DFT results

SCAN+rVV10 gives NiAu2 [Cmmm] a density of states within about 0.2 eV of the Fermi level of 0.958 states/eV per atom. HSE06+D3(BJ) gives ordered VSe1.75S0.25 [P3m1, trigonal] (AFM, alternating (0001) planes) a largest spin moment on one atom of 1.443 μB.